Calculated properties

PBEsol gives o-HfO2 (Pbcn) (coherent with the (011) plane of the polar phase at +2% biaxial strain, in its own most stable orientation) (remark: not checked against measurements) a total energy relative to the ferroelectric orthorhombic (Pca2_1) film of 82.6 meV per formula unit.